First-principles data

Task: estimate the HSE06 on r2SCAN geometries result for an O atom (bonded to 1 In and 3 Zn at 1.94 to 2.22 Å) in a-In–Ga–Zn–O with cation ratio In:Ga:Zn = 1:1:4 (non-defective cell, melt-quench realization 1) (remark: such values missed their lab check; a learned potential made the glass).
Answer: C_Q(¹⁷O) 2.01 MHz